Simulation summary

Ti2Fe2O7 in No. 12 by r2SCAN+U => calculated bandgap energy 2.09 eV [experiment: Ti2Fe2O7 (phase not stated): optical gap 2.5 eV]
CuLuO3 in No. 62 by r2SCAN+U => volume per atom 10.9 Å^3/atom
VMg4O5 in No. 166 by LDA+U => spin-spiral wave vector magnitude q from the generalized Bloch theorem 403 ° per nm
MoScO2 in No. 2 by r²SCAN => volume per atom 12.3 Å^3/atom
Nb3TiSe6 in No. 182 by r2SCAN+rVV10 => formation energy from the elements -1.17 eV per atom
FeSrN in No. 63 by HSE => calculated smallest direct gap 0.83 eV
NiSe in P21/c by r²SCAN => magnetic moment per atom 0.00 μ_B/atom
Mn7Er8O24 in No. 2 by r2SCAN+U => volume per atom 11.0 Å^3/atom
Mn4Cu3Ga in P4/mmm by r²SCAN => bulk modulus K 107 GPa
Fe4CoB12N12Se3S2 in No. 12 by r²SCAN => calculated bandgap energy 0.20 eV
Mo2Ti6Ge in No. 148, (22-43) facet by r²SCAN (remark: perhaps lowered by a distortion) => γ_surf 1.94 J m⁻²
FeMnF6 in No. 147 by r2SCAN+U => volume per atom 15.0 Å^3/atom